Computed values

r2SCAN on HSE06 geometries gives the As-Ga pair (As_{Ga}–Ga_{As}) in gallium monoarsenide (charge +1, spin 1/2, about Cs symmetry, nucleus: As with 4 Ga at 2.44 to 2.48 Å, 3.98 Å from the atom with the most spin, mean of 2 alike) (remark: probably depends on the cell's size; sensitive to the k-mesh) a CQ(⁷⁵As) of 14.6 MHz and an integrated spin magnetization in the atom's Voronoi volume of 0.068 electrons.